{"formula": "bimolecular gas-phase abstraction step Br + SiH(CH3)3 → SiH(CH2)(CH3)2 + HBr", "xc": "PW6B95-D3(BJ)//ωB97X-D3(BJ)", "ΔH_rxn at 298 K [kJ/mol]": 59.9}
{"formula": "amorphous SiO2 surface with 4.1 OH groups per nm²", "case": "band of the bend of OH bonded to Si (the 2nd highest in wavenumber of 3 such; one mode per cell) at the reacting site before the step O-H* + SiMe3(OMe) → O-SiMe2(OMe)* + CH4, 1.5 nm² cell", "xc": "r2SCAN+rVV10", "remark": "one small patch, and a learned potential made the glass", "participation of the named motion in the band [%]": 77}
{"formula": "amorphous indium-zinc oxide (1:5 In:Zn)", "case": "O atom (bonded to 4 Zn; 3.46 Å from the defect) at interstitial H (charge -1; as H on metal; nearest metals Zn at 1.7 Å, Zn at 1.7 Å, Zn at 1.9 Å, Zn at 3.1 Å and Zn at 3.2 Å)", "xc": "HSE06 on r2SCAN geometries", "remark": "such values missed their lab check; a learned potential made the glass; usually not the lowest form at this charge; the sign means little, as η is near 1", "¹⁷O C_Q [MHz]": -2.16}
{"formula": "α-aluminium oxide", "sg": "R-3c", "case": "C-for-O substitution (CO), charge +4, atom: Al with 5 O at 1.73 to 2.26 Å and 1 C at 2.16 Å, 2.1 Å from the defect", "xc": "HSE06 ΔSCF on r2SCAN geometries", "remark": "such values missed their lab check, which had only other elements; metastable, as the same atoms form a lower defect", "Al 2p core-level binding energy shift from the defect-free crystal [eV]": 2.09}
{"formula": "a single Au adatom at a B step (with a triangular microfacet) of Ir(111)", "xc": "PBEsol", "adatom energy at the step bottom relative to the terrace [eV]": -0.719}
{"formula": "hydroxylated anatase TiO2(001), with 4.7 terminal OH per nm²", "case": "surface O atom (bonded to H and 2 Ti; 0.8 Å below the adsorbate-free surface's top heavy atom) beside intact adsorbed BuPO3H2, coverage 0.78 per nm²", "xc": "r2SCAN on r2SCAN+rVV10 geometries", "remark": "the real surface's full reconstruction is left out", "ground-state Bader charge of O [e]": -1.26, "Bader charge on core-ionised O, counting the hole's positive charge [e]": -0.81}
{"formula": "(OH + H)/Si(100)-(2×1) (one pair per dimer, all OH on one side of the row)", "case": "surface Si atom (bonded to O and 2 Si, and to Cl of the adsorbate; 1.5 Å below the adsorbate-free surface's top heavy atom) beside reacted SnCl4 (split into Cl3Sn (on Si) and Cl (on Si)), coverage 0.85 per nm²", "xc": "PBEsol ΔSCF on r2SCAN+rVV10 geometries", "remark": "its lab check passed, but had no case like this; the surface is metastable, as it has a lower form; other products may be lower", "Si 2p3/2 core ionization energy (relative to the vacuum level of the surface with no adsorbate, calibrated using one experimental peak) [eV]": 105.29, "Si 2p3/2 core-level shift with respect to the substrate line [eV]": 1.58}
{"formula": "Ni3Sn4", "sg": "C2/m", "case": "averaged over orientations, single crystal with fully diffuse surfaces", "xc": "r2SCAN + a Boltzmann size-effect model", "remark": "not checked against measurements; its bulk resistivity comes from a calculation that missed its lab check", "electrical resistivity as a 5 nm thin film at 295 K [uOhm cm]": 31.8, "electrical resistivity as a 10 nm thin film at 295 K [uOhm cm]": 23.8, "electrical resistivity as a 20 nm thin film at 295 K [uOhm cm]": 19.5, "electrical resistivity as a 50 nm thin film at 295 K [uOhm cm]": 16.9}
{"formula": "reaction Al(CH3CH(CH2)CH3)(dmap)* → Al(dmap)* + CH3CH(CH2)CH3* on Al/Cu-terminated η2-CuAl(001) (axes b < c < a)", "case": "dmap: 1-dimethylamino-2-propoxide", "xc": "optB88-vdW//rev-vdW-DF2", "remark": "the same calculation in rev-vdW-DF2 missed its lab check", "activation energy (E_a) relative to the adsorbed reactant state [eV]": 0.96}
{"formula": "amorphous Y2Si2O7", "case": "one H2O molecule, at one cell's bottleneck, in a ring of 4 Y, 3 Si and 7 O atoms, centred 1.3 Å from the nearest atom of the undisturbed glass, closest contact H to O 1.39 Å", "xc": "rev-vdW-DF2 on r2SCAN+rVV10 geometries", "remark": "not checked against measurements; a learned potential made the glass; bonds of the glass change; for the intact gas, which may also react with the glass; one of the path's saddles is unconfirmed, so the barrier may be too low; a lower path may be missing; the top is approximate, as no saddle converged", "permeation energy barrier ΔE_perm (top of the easiest pathway through the glass, with the free gas as zero) [eV]": 1.02, "energy barrier for diffusion along the easiest path through the glass (highest point minus lowest-energy site) [eV]": 2.08}
{"formula": "one Sr adatom on free-standing monolayer 1H-MoS2 with a 21.8° pentagon-heptagon tilt boundary containing Mo-Mo bonds", "xc": "rev-vdW-DF2 on r2SCAN+rVV10 geometries", "remark": "the same calculation in r2SCAN+rVV10 missed its lab check", "binding energy at the most stable site, relative to the free atom (positive = bound) [eV]": 4.28, "energy at the top of the pass-through barrier, relative to the atom far from the sheet [eV]": 2.41, "energy change from an adatom on the pristine sheet to the most stable site [eV]": -2.98, "transition-state energy for passing through the sheet, relative to an adatom on the pristine sheet [eV]": 3.71}
{"formula": "Sn_1 on Cu(100)", "xc": "r2SCAN+rVV10", "nearest-neighbour distance to Cu at the saddle point for the most facile hop [Å]": 2.47, "transition-state height above the clean surface's topmost atom, for the lowest-barrier hop [Å]": 2.00, "Bader charge at the saddle point of the lowest-barrier hop [e]": 0.31, "abs(μ_spin) on the adatom (Hirshfeld, easiest-hop saddle) [μB]": 0.00}
{"formula": "4H-carborundum", "sg": "P63mc", "case": "defect pair of a Be-for-Si substitution and a Sc-for-Si substitution (BeSi–ScSi), in its lowest form at each charge", "xc": "HSEsol", "remark": "not checked against measurements", "Ω_rel at q = 0 [Å^3]": 6.2, "biaxial strain coefficient of the formation energy, (001) plane, tensile strain positive, charge state q = 0 [meV/%]": -143, "minimum ∂E_form/∂ε over orientations, uniaxial tension along [100] with lateral relaxation, charge state 0 [meV/%]": -134, "highest slope of formation energy vs. tensile strain among defect orientations, uniaxial stress along [100], charge 0 [meV/%]": 85}
{"formula": "the aqueous oxidation of the In-As bond of In(OH)2(H2O)-AsH2 (a cluster model of InAs) by H2O2", "case": "1 further explicit water, etchant at 1 mol/L, an alternative to the lowest path found, multistep oxidation", "xc": "LC-ωPBE-D3(BJ)/SMD//B3LYP-D4", "remark": "this method missed its lab check; the metal has fewer neighbors than in many solids, so may react far more easily than its film; the metal may hold too few waters; ωB97M-V's barriers on metals are below measured ones", "activation free energy at 25 °C (largest rise from the reactants or any earlier minimum) [kJ/mol]": 140.1}
{"formula": "bare tetragonal SrTiO3(001), SrO-ended", "case": "ordered monolayer of the carboxylic acid C13H26O2 (R-COOH → RCOO* + H*, R = dodecyl, H* on a surface anion)", "xc": "r2SCAN+rVV10 on rev-vdW-DF2 geometries", "remark": "not checked against measurements; a small difference, which magnifies errors; at one density or more, includes a rearrangement of the surface", "ΔE_rxn per additional molecule for a coverage change from 3.30 to 4.95 nm⁻² (exothermic if negative) [eV]": -2.6}
{"formula": "gaseous SiF2(OiPr)", "case": "name: difluoro(isopropoxo)silicon", "xc": "binary-encounter-Bethe (BEB) theory on G0W0 levels//ωB97X-D3(BJ)", "remark": "this method missed its lab check", "maximum total electron-impact ionization cross section [Å²]": 14.6}
{"formula": "hydroxylated monoclinic HfO2(-111), with 2.3 terminal OH and 2.3 bridging OH per nm²", "case": "reaction O-H* + AlHMe2 → O-AlMe2* + H2 (first ligand exchange), 1.31 nm² cell", "xc": "r2SCAN+rVV10", "remark": "not checked against measurements", "E(pre-reaction complex) − E(surface) − E(gas-phase reactant) [eV]": -2.78, "ΔE from infinitely separated reactants to infinitely separated products [eV]": -3.18, "reaction energy from isolated reactants to adsorbed products (before desorption) [eV]": -3.25, "volatile by-product desorption energy [eV]": 0.07}
{"formula": "the reaction Ru(cyclo[CCHCHCHCH])(C2H5)(CO)2* → Ru(C2H5)(CO)2* + cyclo[CCHCHCHCH]* on Ru(10-11)", "xc": "rev-vdW-DF2", "remark": "this method missed its lab check; a ligand is bound by another atom than usual; an adsorbate's ring lies on the surface, and has nearly left its metal", "activation energy (E_a) relative to the adsorbed reactant state [eV]": 0.88}
{"formula": "gaseous SiMe3(NEt2)", "case": "name: (diethylamino)trimethylsilane", "xc": "binary-encounter-Bethe (BEB) theory on G0W0 levels//ωB97X-D3(BJ)", "remark": "not checked against measurements", "σ_ion (total, electron impact, 10 eV) [Å²]": 0.337, "σ_ion (total, electron impact, 12 eV) [Å²]": 0.997, "σ_ion (total, electron impact, 15 eV) [Å²]": 3.63, "σ_ion (total, electron impact, 20 eV) [Å²]": 10.1, "σ_ion (total, electron impact, 30 eV) [Å²]": 19.3, "σ_ion (total, electron impact, 50 eV) [Å²]": 26.4}
{"formula": "cobalt monoaluminide", "sg": "Pm-3m", "case": "isolated [110] nanowire with a diameter of 1.91 nm, made, 102 atoms per repeat, as Al51Co51, 300 K, current along the wire", "xc": "PBEsol", "remark": "not checked against measurements; the k-mesh may miscount a channel", "ballistic conductance G_b [G₀]": 12.1, "ballistic electrical conductance divided by cross-section area [×10¹⁵ S/m²]": 0.327, "ballistic conductance per unit area relative to bulk": 0.749, "σ/σ_bulk in the constant relaxation time approximation with τ = τ_bulk": 0.297, "G↑/(G↑ + G↓) in the ballistic limit (↑ = majority spin) [%]": 50}
{"formula": "Cu(P(CH3)3)Cp adsorbed on Al/Cu-terminated θ-CuAl2(101)", "xc": "r2SCAN+rVV10//rev-vdW-DF2", "remark": "the same calculation in rev-vdW-DF2 missed its lab check; a bond is so stretched that an adsorbate may be little more than its pieces; some starts fell apart, so it may be short-lived", "formation energy (against Cu(P(CH3)3)Cp(g)) [eV]": -1.92, "ΔE_form (ref. Cu(s), CH4(g), PH3(g), H2(g)) [eV]": 6.66}
{"formula": "hexagonal lanthanum(III) oxide", "sg": "P-3m1", "case": "Fe-for-La substitution (FeLa), net spin 5 μB at charge 0 and 4 μB at charge -1", "xc": "r2SCAN", "remark": "one vibration describes it poorly; the host also self-traps holes; such values missed their lab check", "emission linewidth at 0 K for hole capture by the -1 charge state [eV]": 0.37}
{"formula": "uncovered Ge(100)-p(2×2) with buckled surface dimers", "case": "reaction TiCl3* → TiCl2* + Cl* (further dissociation; following TiCl4 → TiCl3* + Cl*; the grafted Ti is bonded to two Ge of the surface), 1.28 nm² cell", "xc": "RPBE//r2SCAN+rVV10", "remark": "not checked against measurements; a spin crossing wasn't calculated", "activation energy E_a [eV]": 1.67}
{"formula": "amorphous Ga-Zn oxide (Ga:Zn = 2:1)", "case": "O atom (bonded to 2 Ga and 1 Zn; 3.86 Å from the defect) at an O vacancy (charge +2; the missing O was bonded to 2 Ga and 1 Zn; nearest metals Ga at 2.1 Å, Zn at 2.1 Å, Ga at 2.5 Å, Zn at 2.8 Å and Ga at 3.1 Å)", "xc": "HSE06 on r2SCAN geometries", "remark": "such values missed their lab check; a learned potential made the glass; includes a lasting rearrangement of the glass", "¹⁷O C_Q [MHz]": 5.46}
{"formula": "the aqueous cleavage of the Si-O bond of Si(OH)3-OB(OH)2 (a cluster model of borosilicate glass) by HF2⁻ with NH4⁺", "case": "3 further explicit waters, etchant at 1 mol/L, its parts already together, associative path", "xc": "LC-ωPBE-D3(BJ)/SMD//B3LYP-D4", "remark": "this method missed its lab check; the change with temperature is unreliable", "log10 k (Eyring, per bond, k in s⁻¹, 80 °C, 1 M preassociated etchant)": 4.8}
{"formula": "single Co adatom on Ga-substituted Al(111) (Ga in 1/4 of the top layer)", "xc": "r2SCAN+rVV10", "remark": "the adatom is metastable, as it's lower once it enters or rearranges the surface; functionals disagree on its spin; the added element's arrangement is assumed", "nearest-neighbour distance to Ga at the preferred adsorption site [Å]": 2.31, "elevation above the unadsorbed surface's outermost atom at the energetically lowest site [Å]": 1.43, "abs(μ_spin) on the adatom (Hirshfeld, lowest site) [μB]": 1.84}
{"formula": "GaN(10-10), clean surface", "case": "band of the antisymmetric Ga-N stretch of N bonded to three Ga and Hf (the 3rd highest in wavenumber of 3 such; one mode per cell) at the reacting site after the step HfCl4 → HfCl3* + Cl*, 1.0 nm² cell", "xc": "r2SCAN+rVV10", "remark": "the product may have lower forms; less sure, as it couples to atoms that were held", "harmonic vibrational frequency [cm-1]": 556}
{"formula": "Al0.25Ga0.75N/GaN(0001) with the Al0.25Ga0.75N coherently strained to the substrate", "case": "N atom (bonded to 4 Ga at 1.86 to 2.01 Å; 3.2 Å from the defect's centre; 6.1 Å into the GaN from the interface at the N face (000-1) of GaN) at an N vacancy (charge +3; 6.2 Å into the GaN from the interface at the N face (000-1) of GaN) in a stack", "xc": "PBEsol ΔSCF on HSE06 geometries", "remark": "atoms' shifts narrowly missed their lab check; one small model of the interface; the alloy is an ordered stand-in", "N 1s binding energy shift with respect to the same atom without the defect [eV]": 1.13, "initial-state term of ΔE_B(N 1s) relative to the same atom in the defect-free model [eV]": 1.27, "final-state term of ΔE_B(N 1s) relative to the same atom in the defect-free model [eV]": -0.14}
{"formula": "amorphous mixed oxide of indium, gallium and zinc in the atomic proportions 3:1:2", "case": "O atom (bonded to 2 In, 1 Ga and 1 Zn; 3.71 Å from the defect) at an O vacancy with one H 2.3 Å away (charge -1; as H on metal; the missing O was bonded to 3 In and 1 Ga; the metals nearest to the vacant site are Ga at 1.8 Å, In at 2.1 Å, In at 2.3 Å, In at 2.7 Å and Zn at 3.0 Å)", "xc": "r2SCAN", "remark": "not checked against measurements; a learned potential made the glass; the structure isn't a minimum in HSE06; it may ionize in a larger cell; metals trap two of the electrons, and in HSE06 such forms are almost never as stable as charge +1; without the cell's charged background, about 0.2 eV higher per unit of positive charge; with the core hole its sign may differ", "initial-state O 1s binding energy relative to the average for oxygen in the defect-free film [eV]": 0.28, "initial-state oxygen 1s core-electron binding energy minus that of the same atom without the defect [eV]": -0.07}
{"formula": "SiCl3* → SiCl2* + Cl* on the Ni-terminated δ-Ni2Si(100) surface (b < a < c setting) with 13.4 Si/nm² preadsorbed", "case": "1.05 nm² cell", "xc": "RPBE//rev-vdW-DF2", "remark": "the surface itself rearranges; the barrier may be too high, as the path starts above the reactants' lowest state; the saddle has no imaginary mode on a rigid slab", "activation energy (E_a) relative to the adsorbed reactant state [eV]": 0.82}
{"formula": "monolayer SnSiSSe adopting the SnS structure, with Si and Se located above Sn and S", "case": "relaxed from a polar start", "xc": "HSE06 on r2SCAN+rVV10 geometries", "remark": "not checked against measurements; another form is lower than the polar one", "calculated VBM–CBM gap [eV]": 1.42}
{"formula": "V_N–F complex near the Si3N4/polar GaN interface", "case": "5.1 Å into the amorphous Si3N4 from interface 1, the Ga face, (0001), of GaN against Si3N4", "xc": "HISS", "remark": "one site in one model; shallow levels aren't counted; includes a wider rearrangement of the stack", "lowest-energy charge state with the Fermi level at the GaN valence band edge [e]": 2, "equilibrium charge state with E_F at the conduction band edge of GaN [e]": 0.00}